First-principles data

[r2SCAN] orthorhombic MoSrO3: longest distance from O to its first shell of neighbours = 1.986 Å
[HSE06] Pt14NbTa (P-1): volume = 15.3 Å³/atom
[PBEsol] BiSnAg2 (P3m1): density of states within about 0.4 eV of the Fermi level = 0.400 states/eV per atom
[PBEsol] NbSc2SbO8 (Cmmm), with the lattice vectors of Sc2BiSbO8: hole mass (harmonic mean over directions) = 1.958 m_e, shear modulus (Hill average) = 86.72 GPa, Young's modulus (Hill average) = 218.9 GPa, Poisson's ratio (Hill average) = 0.262, longitudinal speed of sound in a polycrystal = 7.466 km/s